At the hybrid DFT (HSE06) level, K_C in 4H-SiC (P6₃mc) (Wyckoff 2b site, 4-fold coordinated by Si, mean neighbour distance 1.88 Å) (remark: a lower state may be missing) shows a free-to-bound emission linewidth at 300 K (electron capture in charge state +2) of 0.33 eV.

At the ωB97M-V//ωB97X-D3(BJ) level, gaseous WI2 (name: tungsten diiodide) shows a W 5d character of the excess-electron orbital in the relaxed anion of 74 %, an I 5p character of the excess-electron orbital in the relaxed anion of 24 % and a root-mean-square radius of the excess electron's orbital at the optimized anion geometry of 1.9 Å.